PBEsol run on WMo2Si6 in C222, #21, -4.5% biaxial strain in the (001) plane, other dimensions held finished: strain energy = 104.3 meV atom⁻¹, average of the two in-plane principal stresses (tension taken as positive) = -31.66 GPa
SevenNet-l3i5 (machine-learned potential) run on CdPO3 in R3, #146, +1.2% uniaxial strain along [0001] finished: strain energy = 0.197 meV atom⁻¹, uniaxial normal stress (compression negative) = 0.293 GPa
SevenNet-l3i5 (machine-learned potential) run on Hf4PdCd in C2/m, #12, -3% uniaxial strain along [010] finished: strain energy = 2.602 meV atom⁻¹, uniaxial normal stress (compression negative) = -1.296 GPa
SevenNet-0 (machine-learned potential) run on ordered CsPbCl1.5Br1.5 in Pmmm, #47, +2.4% uniaxial strain along [010], other dimensions held finished: strain energy = 2.976 meV atom⁻¹, uniaxial normal stress (compression negative) = 0.949 GPa
PET-OMAD-S (machine-learned potential) run on lithium hexafluoroarsenate(V) in R-3, #148, -1% uniaxial strain along [11-20] finished: strain energy = 0.101 meV atom⁻¹, uniaxial normal stress (compression negative) = -0.280 GPa
PET-OMat-S (machine-learned potential) run on BC8 germanium, -3% biaxial strain in the (111) plane finished: strain energy = 15.07 meV atom⁻¹, average of the two in-plane principal stresses (tension taken as positive) = -3.822 GPa
LDA run on ordered Ge0.25Si0.75 in P3m1, #156, +2% biaxial strain in the (10-10) plane, other dimensions held finished: strain energy = 10.49 meV atom⁻¹, average of the two in-plane principal stresses (tension taken as positive) = 4.111 GPa
PET-OMAD-S (machine-learned potential) run on rutile-type iridium(IV) oxide, -1% uniaxial strain along [001] finished: strain energy = 1.438 meV atom⁻¹, uniaxial normal stress (compression negative) = -4.559 GPa
optB86b-vdW run on ordered In0.5Ga0.5S, freestanding sheet, -1% biaxial strain in its plane finished: strain energy = 1.975 meV atom⁻¹, average in-plane stress (tensile positive) = -0.945 N/m
optB88-vdW run on ordered InGa0.5Al0.5O3 in Cm, #8, +4.5% shear strain between [100] and [010] finished: strain energy = 3.568 meV atom⁻¹, τ_shear = 2.087 GPa
r2SCAN run on ordered Ba3Si0.5Ge0.5O5 in I-42m, #121, +1% biaxial strain in the (110) plane, other dimensions held finished: strain energy = 1.558 meV atom⁻¹, average of the two in-plane principal stresses (tension taken as positive) = 1.839 GPa
HSE06 run on ordered Sc0.75Al0.25N in Pm, #6, -2% biaxial strain in the (010) plane (remark: doubtful: it includes the strain energy of another functional's geometry) finished: strain energy = 2.915 meV atom⁻¹